First-principles data

* Si(110) surface with its remaining dangling bonds terminated by H, reaction Ge2H6(g) → GeH3* + GeH3* (dissociative adsorption; GeH3 goes to the Si atom and GeH3 to the Ge atom) at two bonded surface atoms (bare Si and bare Ge), 1.25 nm² cell: RPBE//r²SCAN+rVV10 (remark: not checked against measurements; other bonds change too; the product isn't quite the equation's) energy change on going from the separated reactants to the product 0.11 eV
* reaction AlH2(Cp)* → AlH(Cp)* + H* on Al-terminated Al3Ti(110): optB88-vdW//rev-vdW-DF2 (remark: this method puts whole depositions too far uphill) ΔE_rxn (species adsorbed separately) 0.17 eV
* amorphous Si3N4 with 4.3×10¹⁴ cm⁻² NH2 and 4.3×10¹⁴ cm⁻² NH, reaction N-H* + HfCl4 → N-HfCl3* + HCl at a full inhibitor layer of dichlorodimethylsilane (bound by SiMe2Cl2 + H* → SiC2H6Cl* + HCl; 2.6 per nm²), less one molecule per cell,, 1.16 nm² cell: HSE06-D3(BJ)//r²SCAN+rVV10 (remark: not checked against measurements; its edge-sharing tetrahedra may be unusually reactive; one patch of a glass that a learned potential made; the slab has a lower form) E(separated products) − E(separated reactants) -0.29 eV
* the reaction SiH3Cl* → SiH3* + Cl* on W(110): rev-vdW-DF2 (remark: not checked against measurements) ΔE_rxn (species adsorbed separately) -0.81 eV
* clean (110) facet of Mo, reaction SiMe2(C2H4CF3)(NMe2) → SiMe2(C2H4CF3)* + NMe2* (SiMe2(C2H4CF3)(NMe2) = (dimethylamino)dimethyl(3,3,3-trifluoropropyl)silane), 1.12 nm² cell: rev-vdW-DF2//r²SCAN+rVV10 (remark: not checked against measurements) ΔE_rxn (separated reactants → adsorbed products) -2.28 eV
* CH3C(O)2N(ads) → CH3C(O)N(ads) + O(ads) on the Cu(111) surface: RPBE//rev-vdW-DF2 (remark: not checked against measurements) ΔE_rxn (species adsorbed separately) -1.49 eV
* Si(110) surface with its remaining dangling bonds terminated by H, reaction AlCl3(g) → AlCl2* + Cl* (dissociative adsorption) at two bonded surface atoms (bare Si and bare Si), 1.25 nm² cell: rev-vdW-DF2//r²SCAN+rVV10 (remark: not checked against measurements) energy change on going from the separated reactants to the product -1.96 eV
* transfer of one O atom from adsorbed CH3NC(CH3)(O)NCH3 to the Ru(10-11) surface to leave adsorbed Me-amd, Me-amd: N,N'-dimethylacetamidinate: rev-vdW-DF2 (remark: not checked against measurements) ΔE_rxn (species adsorbed separately) -1.22 eV